First-principles data

formula	space group	theory	remark	result
monoclinic AuGeTaO5	C2/c	PBEsol	doubtful	hole effective mass mh* harmonically averaged over directions 2.302 m_0
tetragonal CsLiS	P4/nmm	PBEsol	doubtful	hole effective mass mh* harmonically averaged over directions 1.190 m_0
rhombohedral BaCaS2O8	R-3	r²SCAN+D4	-	hole effective mass mh* harmonically averaged over directions 2.409 m_0
cubic Ag2LiRhH6	Fm-3m	PBEsol	-	hole effective mass mh* harmonically averaged over directions 1.008 m_0; arithmetic mean of the Voigt and Reuss shear moduli 16.57 GPa; Young's modulus (Voigt–Reuss–Hill average) 46.53 GPa; elastic tensor component C11 112.2 GPa; elastic tensor component C12 64.94 GPa; elastic tensor component C44 13.02 GPa
cubic Cs2SrOsO6	Fm-3m	LDA	doubtful	hole effective mass mh* harmonically averaged over directions 3.714 m_0
monoclinic Hg3S2Se	C2/c	AM05	doubtful	hole effective mass mh* harmonically averaged over directions 0.805 m_0
monoclinic TiSiO4	P2/c	LDA	-	hole effective mass mh* harmonically averaged over directions 1.653 m_0
AgSbO2	C2/c	vdW-DF2	doubtful	hole effective mass mh* harmonically averaged over directions 1.363 m_0
monoclinic GdSbO4	P2/c	PBEsol+SOC	doubtful	hole effective mass mh* harmonically averaged over directions 1.691 m_0
trigonal RbZnGaBr6	P312	r²SCAN	doubtful	hole effective mass mh* harmonically averaged over directions 1.424 m_0
trigonal KLiBe2As2	P-3m1	r²SCAN	-	hole effective mass mh* harmonically averaged over directions 0.354 m_0
Na2ScBiS4	P2/m	LDA	doubtful	hole effective mass mh* harmonically averaged over directions 0.709 m_0